First-principles data

Within r2SCAN, substitutional Cd on the Ga site (site 2 of 3) in monoclinic Al1 Ga3 In4 Sb8 [Cm] (1 in 6) is found to have a substitution energy of 0.48 eV.